Computed values

## CeIrAl (space group Pnma, #62)
r2SCAN results
aluminum 3p occupation number per atom: 1.9
band center ε_3p − EF of occupied Al states: -3.00 eV

## CuIrTe4 (space group C2/m, #12)
r2SCAN+rVV10 results
interband ε2 at 3 eV: 12
interband ε2 at 5 eV: 7.6

## MgNi(TeO3)2 (space group C2/c, #15)
r2SCAN+U results
conduction-band effective mass at 10° from [101]: 2.0 m₀
conduction-band effective mass at 25° from [10−1]: 2.4 m₀
electron effective mass along [010]: 4.2 m₀

## EuSiF6 (space group R-3m, #166)
r2SCAN shifted to the HSE06 gap results
refractive index extrapolated to infinite wavelength: 1.49
optical dielectric constant: 2.22
589 nm refractive index: 1.50
double refraction at long wavelengths: 0.017
birefringence (λ = 589 nm): 0.017
V-number: 70